Simulation summary

Formula  Space group  System  Method  Remark  Result
SrAl2SiO3N2  P212121, #19  T = 600 K  r2SCAN meta-GGA  -  lattice heat conductivity 2.0 W m⁻¹ K⁻¹; isotopically pure lattice thermal conductivity 2.1 W m⁻¹ K⁻¹; κ_ph with boundary scattering for 100 nm grains 1.9 W m⁻¹ K⁻¹; lattice thermal diffusivity 0.71 mm²/s; volumetric heat capacity at constant volume 2.89 MJ/(m³ K); mode-heat-capacity-weighted average anharmonic linewidth as a percentage of frequency 3.8
La2MgZnS5  Cmc21, #36  T = 600 K  r2SCAN meta-GGA  -  lattice heat conductivity 1.3 W m⁻¹ K⁻¹; isotopically pure lattice thermal conductivity 1.3 W m⁻¹ K⁻¹; κ_ph with boundary scattering for 100 nm grains 1.1 W m⁻¹ K⁻¹; lattice thermal diffusivity 0.69 mm²/s; volumetric heat capacity at constant volume 1.89 MJ/(m³ K); mode-heat-capacity-weighted average anharmonic linewidth as a percentage of frequency 6.1
Cr2VSe4  C2/m, #12  T = 300 K  r2SCAN meta-GGA  -  a-axis lattice thermal conductivity 7.1 W m⁻¹ K⁻¹; phonon thermal conductivity along b 11 W m⁻¹ K⁻¹; c-axis lattice thermal conductivity 8.2 W m⁻¹ K⁻¹
ZnAlBS4  I-4, #82  T = 300 K  r2SCAN meta-GGA  -  lattice heat conductivity 14 W m⁻¹ K⁻¹; isotopically pure lattice thermal conductivity 15 W m⁻¹ K⁻¹; κ_ph with boundary scattering for 100 nm grains 5.4 W m⁻¹ K⁻¹; lattice thermal diffusivity 8.0 mm²/s; volumetric heat capacity at constant volume 1.78 MJ/(m³ K); mode-heat-capacity-weighted average anharmonic linewidth as a percentage of frequency 1.0
CuMnZrS4  Imma, #74  T = 300 K  r2SCAN meta-GGA  metallic, and in good metals electrons carry most of the heat; the lattice part leaves out scattering by electrons, so may be too high  a-axis lattice thermal conductivity 3.6 W m⁻¹ K⁻¹; phonon thermal conductivity along b 3.0 W m⁻¹ K⁻¹; c-axis lattice thermal conductivity 2.5 W m⁻¹ K⁻¹
TlDyTe2  R-3m, #166  T = 300 K  r2SCAN+rVV10  -  a-axis lattice thermal conductivity 1.4 W m⁻¹ K⁻¹; phonon thermal conductivity along b 1.4 W m⁻¹ K⁻¹; c-axis lattice thermal conductivity 1.2 W m⁻¹ K⁻¹
Hg3AsS4Cl  P63mc, #186  T = 300 K  r2SCAN+rVV10  -  a-axis lattice thermal conductivity 0.68 W m⁻¹ K⁻¹; phonon thermal conductivity along b 0.68 W m⁻¹ K⁻¹; c-axis lattice thermal conductivity 0.42 W m⁻¹ K⁻¹
MgMn(CO3)2  R-3  at 300 K  r2SCAN+U  -  a-axis lattice thermal conductivity 9.0 W m⁻¹ K⁻¹; phonon thermal conductivity along b 9.0 W m⁻¹ K⁻¹; c-axis lattice thermal conductivity 7.5 W m⁻¹ K⁻¹